Simulation summary

| compound | system | method | remark | result |
|---|---|---|---|---|
| NH/TiN(111) (1 ML, bulk-continuation N sites) | Cl atom (in Cl3Zr; bonded to Zr; accepting an H bond from N; one of 3 alike) of the adsorbed product of the step N-H* + ZrCl4 → N-ZrCl3* + HCl, surface concentration Γ = 1.08 nm⁻² | PBEsol ΔSCF on r²SCAN+rVV10 geometries | not checked against measurements; an idealized termination; the product may have lower forms | core-level Cl 2p3/2 binding-energy shift (relative to Cl bonded to Zr in gaseous ZrCl4, after adding the adsorbate-free surface's work function) -5.00 eV |
| 4H-SiC (112̄0), clean | Cl atom (bonded to Si of the surface) of reacted SiCl4 (split into Cl3Si (on C and Si) and Cl (on Si)), surface concentration Γ = 0.93 nm⁻² | HSE06 ΔSCF on r²SCAN+rVV10 geometries | not checked against measurements; other products may be lower | core-level Cl 2p3/2 binding-energy shift (relative to Cl bonded to Si in gaseous SiCl4) -2.55 eV |
| hydroxylated monoclinic ZrO2(-111), with 4.5 bridging OH per nm² | Cl atom (bonded to Si, and to Zr of the surface; accepting an H bond from O) of intact adsorbed Si2Cl6, coverage 0.75 per nm² | PBEsol ΔSCF on r²SCAN+rVV10 geometries | not checked against measurements; partly dissociated, with a bond stretched by over 18%; a bond of the surface opens | core-level Cl 2p3/2 binding-energy shift (relative to Cl bonded to Si in gaseous Si2Cl6) -2.85 eV |
| hydroxylated α-Al2O3(0001), with 15.3 bridging OH per nm² | Cl atom (in CH3AlClO3; bonded to Al; accepting 2 H bonds from O) of the adsorbed product of the step O-AlMeCl* + O3 → O-AlCl(CH2-OOOH)* (earlier: AlMe2Cl monomer binds at O-H and loses Me as CH4), coverage 0.73 per nm² | HSE06 ΔSCF on r²SCAN+rVV10 geometries | not checked against measurements; the product may have lower forms | core-level Cl 2p3/2 binding-energy shift (relative to Cl bonded to Al in gaseous AlMe2Cl) -3.11 eV |
| adsorbate-free Ta(110) | Cl atom (in Cl4Ta; bonded to Ta, and to Ta of the surface; one of 2 alike) of the adsorbed product of the step TaCl5 → TaCl4* + Cl*, surface concentration Γ = 0.81 nm⁻² | RPBE ΔSCF on r²SCAN+rVV10 geometries | not checked against measurements; the product may have lower forms | core-level Cl 2p3/2 binding-energy shift (relative to Cl bonded to Ta in gaseous TaCl5, a mean over 5 such atoms, after adding the adsorbate-free surface's work function) -1.97 eV |
| adsorbate-free W(110) | Cl atom (in Cl4W; bonded to W, and to W of the surface; one of 3 alike) of reacted WCl6 (split into Cl4W (on W) and 2 × Cl (on W)), surface concentration Γ = 0.88 nm⁻² | PBEsol ΔSCF on r²SCAN+rVV10 geometries | not checked against measurements; other products may be lower | core-level Cl 2p3/2 binding-energy shift (relative to Cl bonded to W in gaseous WCl6, after adding the adsorbate-free surface's work function) -1.68 eV |